{"compound": "gas-phase oxidative addition IrCp + HI → IrHCpI", "method": "r2SCAN-D4//ωB97X-D3(BJ)", "remark": "the same calculation in ωB97M-V missed its lab check on activation energies; strong spin-orbit coupling is left out", "TS enthalpy relative to isolated reactants (triplet surface, T = 298 K) [kJ/mol]": -110.7}
{"compound": "gas-phase reaction SnCl2I2 + HI → SnClI3 + HCl", "method": "PW6B95-D3(BJ)//ωB97X-D3(BJ)", "remark": "the same calculation in ωB97M-V missed its lab check on activation energies", "ΔH‡(298 K) relative to separated reactants on the singlet surface [kJ/mol]": 63.8}
{"compound": "gas-phase insertion reaction of SiF2 with BBr3 giving BBr2SiBrF2", "method": "PBE0-D3(BJ)//ωB97X-D3(BJ)", "remark": "the same calculation in ωB97M-V missed its lab check on activation energies", "ΔH‡(298 K) relative to separated reactants on the singlet surface [kJ/mol]": -5.0}
{"compound": "gas-phase reaction CoF2 + H2 → CoHF + HF", "method": "CCSD(T)//PBE0-D3(BJ)", "remark": "not checked against measurements; the saddle lies below the separated products; the program warned about an electronic state; oxidative addition wasn't searched", "ΔH‡ (298 K), one step, relative to separated reactants [kJ/mol]": 94.9}
{"compound": "the gas-phase oxidative addition RhCp(CO) + HF → RhHCpF(CO)", "method": "PW6B95-D3(BJ)//ωB97X-D3(BJ)", "remark": "the same calculation in ωB97M-V missed its lab check on activation energies", "ΔH‡(298 K) relative to separated reactants on the singlet surface [kJ/mol]": 12.2}
{"compound": "gas-phase silylation reaction GaF3 + SiHCl3 → Ga(SiCl3)F2 + HF", "method": "PBE0-D3(BJ)//ωB97X-D3(BJ)", "remark": "not checked against measurements", "ΔH‡(298 K) relative to separated reactants on the singlet surface [kJ/mol]": 111.3}
{"compound": "the gas-phase ligand exchange WO2Cl2 + SiH(CH3)3 → WH(O)2Cl + SiCl(CH3)3", "method": "PW6B95-D3(BJ)//ωB97X-D3(BJ)", "remark": "not checked against measurements", "ΔH‡(298 K) relative to separated reactants on the singlet surface [kJ/mol]": 68.2}
{"compound": "the gas-phase protolysis Pt(CH3O)(CH3)(CO)2 + CH3OH → Pt(CH3O)2(CO)2 + CH4", "method": "PW6B95-D3(BJ)//ωB97X-D3(BJ)", "remark": "the same calculation in ωB97M-V missed its lab check on activation energies", "ΔH‡(298 K) relative to separated reactants on the singlet surface [kJ/mol]": 192.2}
{"compound": "metathesis reaction Ir(CH2CHCH2)(CO)3(g) + SiH3N(CH3)2(g) → Ir(N(CH3)2)(CO)3(g) + SiH3CH2CHCH2(g)", "method": "r2SCAN-D4//ωB97X-D3(BJ)", "remark": "not checked against measurements; a far lower saddle may exist", "ΔH‡(298 K) relative to separated reactants on the singlet surface [kJ/mol]": 102.6}
{"compound": "gas-phase reaction ReF6 + HCl → ReClF5 + HF", "method": "PBE0-D3(BJ)//ωB97X-D3(BJ)", "remark": "the same calculation in ωB97M-V missed its lab check on activation energies; strong spin-orbit coupling is left out", "enthalpy of activation at 298 K (doublet pathway, from separated reactants) [kJ/mol]": 88.7}
{"compound": "metathesis reaction Si(CH2CH3)2(CH3)2 + Zn(C2H5)2 → Si(CH2CH3)3(CH3) + Zn(C2H5)(CH3) in the gas phase", "method": "PW6B95-D3(BJ)//ωB97X-D3(BJ)", "remark": "not checked against measurements", "ΔH‡(298 K) relative to separated reactants on the singlet surface [kJ/mol]": 202.0}
{"compound": "gas-phase silylation Ni(CH2CHCH2)Cp + SiHCl3 → Ni(SiCl3)Cp + CH3CHCH2", "method": "PW6B95-D3(BJ)//ωB97X-D3(BJ)", "remark": "not checked against measurements; part of the path wasn't followed, so the barrier may be higher", "ΔH‡(298 K) relative to separated reactants on the singlet surface [kJ/mol]": 58.4}
{"compound": "metathesis reaction CuI + SiCl4 → CuCl + SiCl3I in the gas phase", "method": "PW6B95-D3(BJ)//ωB97X-D3(BJ)", "remark": "not checked against measurements; the saddle lies below the separated products", "ΔH‡(298 K) relative to separated reactants on the singlet surface [kJ/mol]": 43.8}
{"compound": "gas-phase silylation reaction Mo(CH2CHCH2)4 + SiH4 → Mo(CH2CHCH2)3(SiH3) + CH3CHCH2", "method": "r2SCAN-D4//ωB97X-D3(BJ)", "remark": "not checked against measurements; part of the path wasn't followed, so the barrier may be higher", "ΔH‡(298 K) relative to separated reactants on the singlet surface [kJ/mol]": 99.3}
{"compound": "gas-phase oxidative addition of H2O to Ir(CH2CHCH2)(CO)2 to form IrH(CH2CHCH2)(OH)(CO)2", "method": "CCSD(T)//ωB97X-D3(BJ)", "remark": "the same calculation in ωB97M-V missed its lab check on activation energies; its basis overbinds saddles with such heavy atoms, so the barrier is probably too low", "ΔH‡(298 K) relative to separated reactants on the singlet surface [kJ/mol]": 141.3}
{"compound": "gas-phase protolysis Pt(MeCp)(CH3)(OH)2 + H2O → Pt(MeCp)(OH)3 + CH4", "method": "r2SCAN-D4//ωB97X-D3(BJ)", "remark": "the same calculation in ωB97M-V missed its lab check on activation energies", "ΔH‡(298 K) relative to separated reactants on the singlet surface [kJ/mol]": 167.3}
{"compound": "gas-phase reaction of Ru(CH2CHCH2)2(cod) with Si2H6 giving Ru(CH2CHCH2)(SiH3)(cod) and SiH3CH2CHCH2", "system": "cod: 1,5-cyclooctadiene", "method": "ωB97M-V//ωB97X-D3(BJ)", "remark": "not checked against measurements; part of the path wasn't followed, so the barrier may be higher; a far lower saddle may exist", "ΔH‡(298 K) relative to separated reactants on the singlet surface [kJ/mol]": 108.9}
{"compound": "ligand-exchange channel leading from SiH(CH3)2(N(CH3)2) + Al(CH3)3 to Si(CH3)3(N(CH3)2) + AlH(CH3)2 in the gas phase", "method": "PW6B95-D3(BJ)//ωB97X-D3(BJ)", "remark": "not checked against measurements", "ΔH‡(298 K) relative to separated reactants on the singlet surface [kJ/mol]": 55.5}
{"compound": "gas-phase protolysis Pt(CH3)2(cod) + HN(CH3)2 → Pt(N(CH3)2)(CH3)(cod) + CH4", "system": "cod: 1,5-cyclooctadiene", "method": "ωB97M-V//ωB97X-D3(BJ)", "remark": "this method missed its lab check on activation energies", "ΔH‡(298 K) relative to separated reactants on the singlet surface [kJ/mol]": 154.5}
{"compound": "O-atom transfer RuH2(PF3)3(g) + N2O(g) → RuH2(O)(PF3)3(g) + N2(g)", "method": "PW6B95-D3(BJ)//ωB97X-D3(BJ)", "remark": "the same calculation in ωB97M-V missed its lab check on activation energies; a far lower saddle may exist", "ΔH‡(298 K) relative to separated reactants on the singlet surface [kJ/mol]": 133.7}
{"compound": "the gas-phase protolysis Zr(N(CH3)2)4 + N2H4 → Zr(N(CH3)2)3(NH2NH) + HN(CH3)2", "method": "ωB97M-V//ωB97X-D3(BJ)", "remark": "this method missed its lab check on activation energies", "ΔH‡(298 K) relative to separated reactants on the singlet surface [kJ/mol]": -22.0}
{"compound": "gas-phase reaction SiH2I2 + HBr → SiH2BrI + HI", "method": "r2SCAN-D4//ωB97X-D3(BJ)", "remark": "the same calculation in ωB97M-V missed its lab check on activation energies", "ΔH‡(298 K) relative to separated reactants on the singlet surface [kJ/mol]": 127.7}
{"compound": "gas-phase protolysis MnCp2 + CH3SH → Mn(CH3S)Cp + CpH", "method": "PW6B95-D3(BJ)//ωB97X-D3(BJ)", "remark": "the same calculation in ωB97M-V missed its lab check on activation energies; the saddle lies below the separated products; a ground state's spin is unsure", "activation enthalpy at 298 K (from separated reactants, sextet path) [kJ/mol]": 21.4}
{"compound": "gas-phase reaction ReCl5 + HI → ReCl4I + HCl", "method": "PW6B95-D3(BJ)//ωB97X-D3(BJ) (ωB97X-V for some structures)", "remark": "the same calculation in ωB97M-V missed its lab check on activation energies; strong spin-orbit coupling is left out", "TS enthalpy relative to isolated reactants (triplet surface, T = 298 K) [kJ/mol]": 12.5}